Br-terminated Si(100)-(2×1) (one Br per dimer atom), etch step (*Si)2(*SiBr)SiBr + NH3(g) → (*Si)2(*SiBr)Si(NH2) + HBr(g) (NH3 replacing Br), 1.18 nm² cell by r2SCAN+rVV10 (remark: its k-points omit Γ, so the gap may be too wide) → energy of the highest occupied state of the initial slab, referenced to vacuum -5.95 eV, position of the slab's lowest empty level prior to reaction, with the vacuum level set to zero -4.47 eV, vacuum-aligned highest occupied level of the product slab, free of gaseous products -5.78 eV, slab LUMO energy vs. vacuum after reaction, with any gas-phase product removed -4.28 eV